{"compound": "glassy Na2Si2O5", "system": "reaction Na-O + HF → Na-F + H-O of one molecule with one Na-O bond, at a representative 2.23 Å Na–O bond, with the attacked Na coordinated by 5 O, and the leaving O by 1 Si and 3 Na at 97°, 97° and 134° to that bond", "method": "PBE0-D3(BJ) on r²SCAN+rVV10 geometries", "remark": "a learned potential made the glass; the molecule falls apart with no barrier; the attacked bond doesn't fully break", "calculated gap of the cell at Γ (in the product) [eV]": 6.19}